Computed values

SrCd<sub>6</sub>Zn<sub>2</sub>Ag<sub>2</sub> [#38] / HSE06 hybrid DFT / DOS within ~0.4 eV of E<sub>F</sub> 0.347 states/eV per atom